Computed values

Formula & Symmetry & Method & Result \\
\hline
HgTe & P3221 & r2SCAN+rVV10 and r2SCAN & maximum longitudinal piezoelectric modulus e 0.42 C/m²; maximum longitudinal piezoelectric coefficient d$_{33}$* 39.0 pC/N; maximum shear piezoelectric charge constant 97.5 pC/N; absolute value of the hydrostatic piezoelectric modulus d$_{h}$ 0.0 pC/N; longitudinal g$_{max}$ 112 mV m/N; maximum thickness-mode electromechanical coupling coefficient k_t² 1.6 % \\
MgHgSe2 & P3m1 & r2SCAN+rVV10 and r2SCAN & maximum longitudinal piezoelectric modulus e 0.39 C/m²; maximum longitudinal piezoelectric coefficient d$_{33}$* 9.4 pC/N; maximum shear piezoelectric charge constant 16.3 pC/N; absolute value of the hydrostatic piezoelectric modulus d$_{h}$ 0.5 pC/N; longitudinal g$_{max}$ 92.9 mV m/N; maximum thickness-mode electromechanical coupling coefficient k_t² 2.0 % \\
K$_{3}$B$_{3}$O$_{4}$(OH)$_{4}$·2H$_{2}$O & Cmc2$_{1}$, #36 & r²SCAN & maximum longitudinal piezoelectric modulus e 0.23 C/m²; maximum longitudinal piezoelectric coefficient d$_{33}$* 6.7 pC/N; maximum shear piezoelectric charge constant 15.1 pC/N; longitudinal g$_{max}$ 118 mV m/N; maximum squared thickness-shear coupling factor 4.9 %; maximum e$_{31}$,f 0.29 C/m² \\
BaI2 & P-62m & r2SCAN+rVV10 and r2SCAN & maximum longitudinal piezoelectric modulus e 0.43 C/m²; maximum longitudinal piezoelectric coefficient d$_{33}$* 22.0 pC/N; maximum shear piezoelectric charge constant 43.9 pC/N; absolute value of the hydrostatic piezoelectric modulus d$_{h}$ 0.0 pC/N; longitudinal g$_{max}$ 202 mV m/N; maximum thickness-mode electromechanical coupling coefficient k_t² 4.7 % \\
Pb$_{9}$TiO$_{11}$ & P4, #75 & r2SCAN+rVV10 and r2SCAN & maximum longitudinal piezoelectric modulus e 0.09 C/m²; maximum shear piezoelectric charge constant 2.9 pC/N; maximum thickness-mode electromechanical coupling coefficient k_t² 0.2 %; maximum squared thickness-shear coupling factor 0.1 %; maximum e$_{31}$,f 0.02 C/m²; maximum harvesting FOM (e$_{31}$,f)²/(ε_0ε_r) 0.01 GPa \\
βI-Li$_{2}$CoSiO$_{4}$ & - & r2SCAN+U and HSE06 & maximum longitudinal piezoelectric modulus e 0.90 C/m²; maximum longitudinal piezoelectric coefficient d$_{33}$* 8.2 pC/N; maximum shear piezoelectric charge constant 10.6 pC/N; absolute value of the hydrostatic piezoelectric modulus d$_{h}$ 0.9 pC/N; longitudinal g$_{max}$ 118 mV m/N; maximum thickness-mode electromechanical coupling coefficient k_t² 7.7 % \\
In$_{4}$AsP$_{3}$ & P$\bar{4}$3m, #215 & r2SCAN+rVV10 and r2SCAN & maximum longitudinal piezoelectric modulus e 0.01 C/m²; maximum longitudinal piezoelectric coefficient d$_{33}$* 0.1 pC/N; maximum shear piezoelectric charge constant 0.2 pC/N; absolute value of the hydrostatic piezoelectric modulus d$_{h}$ 0.0 pC/N; longitudinal g$_{max}$ 0.9 mV m/N; maximum thickness-mode electromechanical coupling coefficient k_t² 0.0 % \\
Sc2P3N7 & P-421m & r²SCAN & maximum longitudinal piezoelectric modulus e 0.50 C/m²; maximum longitudinal piezoelectric coefficient d$_{33}$* 2.7 pC/N; maximum shear piezoelectric charge constant 5.8 pC/N; absolute value of the hydrostatic piezoelectric modulus d$_{h}$ 0.0 pC/N; longitudinal g$_{max}$ 21.2 mV m/N; maximum thickness-mode electromechanical coupling coefficient k_t² 0.6 % \\